Computed values

When CrN3Y2 (Immm, No. 71) is calculated with r²SCAN, the shortest Cr–N bond length is 1.83 angstrom and the shortest Y–N bond length is 2.31 angstrom.
When S2Se3SnY6 (C2/m, No. 12) is calculated with r²SCAN, the ΔHf is -1.90 eV per atom.